Calculated properties

r²SCAN predicts that trigonal NaNpMoO6 in P-31c has a calculated full band gap of the gapped spin channel of 2.88 eV. r²SCAN gives rhombohedral Zr3Ru4Sn in R-3m a ΔE_f of -0.7 eV atom⁻¹.